1. α-In₂Se₃-type monolayer of Al₂SSe₂ (Se-Al-S-Al-Se from the bottom), relaxed from a polar start, fourfold metal below and sixfold above: GGA-PBEsol (remark: not checked against measurements) VB edge position relative to E_vac on the upper side -6.441 eV, CBM energy referenced to the top-surface vacuum level -4.894 eV
2. AbbA BcA stacking of HfSSe (Se-Hf-S, bottom to top) on GaSe, sites lettered from the bottom, anions in capitals, strained to a common lattice: rev-vdW-DF2 with spin-orbit coupling (remark: not checked against measurements) valence band maximum with respect to the top-side vacuum level, at 0.14 of the Γ→K distance -5.879 eV, VBM weight on layer 1 from the bottom 77 %, VBM weight on layer 2 from the bottom 23 %, E_C(M) − E_vac,top -5.149 eV, layer-projected weight of the conduction band minimum (CBM) on layer 1 from the bottom 0.00 %, layer-projected weight of the conduction band minimum (CBM) on layer 2 from the bottom 100 %
3. a bilayer of GaSe-type Ga2SSe (Se-Ga-Ga-S from the bottom) on GaSe-type Ga2SSe (S-Ga-Ga-Se from the bottom) in AbbA BccB stacking, sites lettered from the bottom, anions in capitals: HSE06 on r2SCAN+rVV10 geometries (remark: not checked against measurements) valence band maximum with respect to the top-side vacuum level, at 0.17 of the Γ→K distance -6.345 eV, VBM weight on layer 1 from the bottom 49 %, VBM weight on layer 2 from the bottom 51 %, E_C(M) − E_vac,top -3.671 eV, layer-projected weight of the conduction band minimum (CBM) on layer 1 from the bottom 55 %, layer-projected weight of the conduction band minimum (CBM) on layer 2 from the bottom 45 %
4. an SnS-type monolayer of Sn2STe (Sn and S above, Sn and Te below), relaxed from a polar start: PBEsol with spin-orbit coupling (remark: not checked against measurements) VBM vs. top-side vacuum level at fractional position 0.78 along Γ–X, counted from Γ -4.060 eV, conduction band minimum relative to the vacuum above (at 0.16 of the way from X to S) -3.483 eV
5. bilayer of α-In2Se3-type Ga2Te3 (fourfold side up) on α-In2Se3-type Ga2Te3 (fourfold side down) in AbBcA BcAaB stacking, sites lettered from the bottom, anions in capitals: r2SCAN+rVV10 (remark: not checked against measurements; a layer's own planes slip at some shifts, so it may keep its form only by symmetry) valence band maximum at 0.30 of the way from Γ to M relative to the upper vacuum level -4.473 eV, VBM weight on layer 1 from the bottom 50 %, VBM weight on layer 2 from the bottom 50 %, E_CBM − E_vac(top) at 0.83 of the way from Γ to M -4.189 eV, layer-projected weight of the conduction band minimum (CBM) on layer 1 from the bottom 50 %, layer-projected weight of the conduction band minimum (CBM) on layer 2 from the bottom 50 %
6. a bilayer of SnSSe (Se-Sn-S from the bottom) on SnSSe (S-Sn-Se from the bottom) in AbC AcB stacking, sites lettered from the bottom, anions in capitals: optB86b-vdW (remark: not checked against measurements) VB edge position relative to E_vac on the upper side -6.388 eV, CBM energy referenced to the top-surface vacuum level -5.675 eV
7. α-In₂Se₃-type single layer of AlInSeTe₂ whose five atomic planes run Te, Al, Se, In, Te from the bottom up, the polar form is the one with its fourfold metal below, in the reversed form with its fourfold metal above, on the polar form's lattice: GGA-PBEsol (remark: not checked against measurements) VB edge position relative to E_vac on the upper side -4.749 eV, CBM energy referenced to the top-surface vacuum level -3.556 eV
8. bilayer of GaSe-type GaInS2 (S-In-Ga-S from the bottom) on HfSe2 in AbC BaaB stacking, sites lettered from the bottom, anions in capitals, strained to a common lattice: optB86b-vdW (remark: not checked against measurements) VB edge position relative to E_vac on the upper side -5.345 eV, CBM energy referenced to the top-surface vacuum level -4.883 eV